SiCl4 adsorbed on hydroxylated MgO(111), with 13.1 bridging OH per nm², coverage 1.09 per nm², intact by r2SCAN+rVV10 (remark: a bond of the surface opens) → Q_Bader(adsorbate), net 0.00 e, E_vac(after adsorption) − E_vac(before adsorption) 3.04 eV
CoCp(CO)2 adsorbed on dried amorphous SiO2, with strained, exposed Si and 1.4 free OH per nm², coverage 0.69 per nm², intact by r2SCAN+rVV10 (remark: one small patch, and a learned potential made the glass; the surface is metastable, as it has a lower form; at best metastable, as a reacted form is lower in r2SCAN+rVV10) → Q_Bader(adsorbate), net 0.28 e, E_vac(after adsorption) − E_vac(before adsorption) -1.06 eV
adsorbed CH₃CH(CH₃)NC(CH₃)N on Al-terminated θ-CuAl₂(001) by rev-vdW-DF2 → adsorbate net charge from Bader charge analysis -1.75 e, work function change upon adsorption at one adsorbate per 1.46 nm² -0.71 eV, largest harmonic frequency of the adsorbed species 3057 1/cm
adsorbed CH₂CHCH₂ on Mo(111) by rev-vdW-DF2 → adsorbate net charge from Bader charge analysis -0.73 e, work function change upon adsorption at one adsorbate per 1.2 nm² -0.23 eV, largest harmonic frequency of the adsorbed species 3069 1/cm
CoCp2 adsorbed on TiN(111), with a full layer of NH in the places of the next N, coverage 1.08 per nm², intact by r2SCAN+rVV10 (remark: an idealized termination) → Q_Bader(adsorbate), net 0.00 e, adsorbate-induced work function change 0.00 eV, absolute net spin population of the adsorbate from Hirshfeld analysis 1.00 μ_B
WCl6 adsorbed on fluorinated monoclinic HfO2(-111), with 18.3 F per nm², coverage 0.76 per nm², intact by r2SCAN+rVV10 (remark: the surface is metastable, as it has a lower form) → Q_Bader(adsorbate), net 0.04 e, E_vac(after adsorption) − E_vac(before adsorption) -0.31 eV
adsorbed CH₂CN on Co/Si-terminated CoSi₂(110) by rev-vdW-DF2 → adsorbate net charge from Bader charge analysis -2.17 e, work function change upon adsorption at one adsorbate per 1.21 nm² -0.25 eV, largest harmonic frequency of the adsorbed species 3010 1/cm
CH₃C(CH₂)NH on Si-terminated NiSi₂(111) by rev-vdW-DF2 → adsorbate net charge from Bader charge analysis -0.72 e, work function change upon adsorption at one adsorbate per 1.15 nm² -0.95 eV, largest harmonic frequency of the adsorbed species 3367 1/cm
SiCl₂I(ads) on PtSi(011) (b < a < c setting) with outermost Si layer by rev-vdW-DF2 → adsorbate net charge from Bader charge analysis -0.17 e, work function change upon adsorption at one adsorbate per 1.58 nm² 0.01 eV, largest harmonic frequency of the adsorbed species 539 1/cm
Mo(NH)I₂(ads) on β-Mo₂N(001) (Mo/N-term.) by rev-vdW-DF2 (remark: the program warned about an electronic state; some starts fell apart, so it may be short-lived) → adsorbate net charge from Bader charge analysis -0.96 e, work function change upon adsorption at one adsorbate per 1.08 nm² -0.07 eV, largest harmonic frequency of the adsorbed species 3336 1/cm
Co(acac) adsorbed on Al/Co-terminated CoAl(110), acac: acetylacetonate by rev-vdW-DF2 (remark: the program warned about an electronic state) → adsorbate net charge from Bader charge analysis -1.32 e, work function change upon adsorption at one adsorbate per 0.91 nm² -0.88 eV, largest harmonic frequency of the adsorbed species 3038 1/cm
SiI₂CH₃ on Si-terminated TaSi₂(101̄2) by rev-vdW-DF2 → adsorbate net charge from Bader charge analysis -0.35 e, work function change upon adsorption at one adsorbate per 1.53 nm² -0.20 eV, largest harmonic frequency of the adsorbed species 3031 1/cm
HCl adsorbed on an amorphous Al₂O₃ surface carrying 7.2 F per nm², coverage 0.90 per nm², intact by r2SCAN+rVV10 (remark: one small patch, and a learned potential made the glass; the surface is metastable, as it has a lower form; a bond of the surface opens) → Q_Bader(adsorbate), net -0.01 e, E_vac(after adsorption) − E_vac(before adsorption) 0.01 eV
Hf(NH3)F4 adsorbed on Hf/N-terminated HfN(100) by rev-vdW-DF2 (remark: the program warned about an electronic state) → adsorbate net charge from Bader charge analysis -0.67 e, work function change upon adsorption at one adsorbate per 1.03 nm² -1.02 eV, largest harmonic frequency of the adsorbed species 3444 1/cm
AlMe3 adsorbed on fluorinated bixbyite Y2O3(111), with 3.1 bridging F per nm², coverage 0.52 per nm², intact by r2SCAN+rVV10 → Q_Bader(adsorbate), net 0.03 e, E_vac(after adsorption) − E_vac(before adsorption) 0.27 eV
adsorbed WHO₂Cl on W(110) by rev-vdW-DF2 (remark: some starts fell apart, so it may be short-lived) → adsorbate net charge from Bader charge analysis -1.62 e, work function change upon adsorption at one adsorbate per 1.14 nm² 0.06 eV, largest harmonic frequency of the adsorbed species 1353 1/cm